Simulation summary

Calculations on a Ge vacancy (charge 0; 3.5 Å into the Si0.5Ge0.5 from the interface; nearest its centre are Si at 2.0 Å, Si at 2.0 Å and Ge at 2.1 Å) in a stack of coherently strained Si₀.₅Ge₀.₅ on (001) silicon with PBEsol on HSE06 geometries (remark: atoms' shifts narrowly missed their lab check; one small model of the interface) yield a change in Ge 2p binding energy on introducing the defect (initial-state model, 3-atom average at 3.9 Å from the defect centre) of -0.07 eV, a change in Si 2p binding energy on introducing the defect (initial-state model, 2-atom average at 3.9 Å from the defect centre) of -0.09 eV, a change in Ge 2p binding energy on introducing the defect (initial-state model, 2-atom average at 4.0 Å from the defect centre) of -0.08 eV, a defect-induced initial-state Si 2p CLS of a single atom at 4.0 Å from the centre of the defect of -0.10 eV and a defect-induced initial-state Si 2p CLS of a single atom at 4.5 Å from the centre of the defect of 0.02 eV.